DFT results

[PBEsol] Ga3N5Ti2 (Imm2): near-Fermi-level density of states (DOS, window half-width ≈ 0.2 eV) = 0.358 states/eV per atom, polycrystalline shear modulus in the Voigt-Reuss-Hill approximation = 77.42 GPa, Young's modulus (Voigt–Reuss–Hill average) = 204.4 GPa, Poisson's ratio (Voigt–Reuss–Hill average) = 0.320, longitudinal sound velocity v_l (polycrystalline) = 7.391 km/s, aggregate shear-wave velocity V_S = 3.803 km/s
[HSE06] Al3VZr2 (R-3m): computed electronic band gap = 0.0 eV
[r2SCAN] Ba2CaS3 (Immm): orientationally averaged effective hole mass (harmonic average) = 0.619 m_0
[HSE03] AgAl (P4/mmm): computed electronic band gap = 0.0 eV
[PBEsol] KTlAg4Nb2S8 (Pm): orientationally averaged effective hole mass (harmonic average) = 1.124 m_0
[HSE06] Ag5Si (Amm2): computed electronic band gap = 0.0 eV
[LDA] T′-La2CuO4 (I4/mmm), +3% biaxial strain in the (110) plane: near-Fermi-level density of states (DOS, window half-width ≈ 0.2 eV) = 0.147 states/eV per atom, strain energy per atom = 22.23 meV/atom, average in-plane stress (tensile positive) = 8.244 GPa
[HSE06] CoSn (P21/m) (remark: without LO-TO splitting): highest optical phonon frequency at Γ = 245 cm-1
[r2SCAN] Ba3SrTa2O9 (P-3m1), +2.4% biaxial strain in the (10-10) plane: lowest optical phonon frequency at Γ (imaginary shown as negative) = -87.78 cm-1
[SevenNet-0 (machine-learned potential)] Ag7Sn (Fm-3m), +0.5% (111) biaxial strain: V/N = 19 Å³/atom
[HSE06] Mn2NiPt9 (P-3m1), +2.4% biaxial strain parallel to (0001), zero out-of-plane strain: near-Fermi-level density of states (DOS, window half-width ≈ 0.4 eV) = 0.582 states/eV per atom, spin polarisation in the vicinity of the Fermi level = -10.31 %, largest atomic spin magnetic moment = 4.428 Bohr magnetons
[PBEsol] Mg3Se4Zn (R-3m): lowest optical phonon frequency at Γ (imaginary shown as negative) = 51.69 cm-1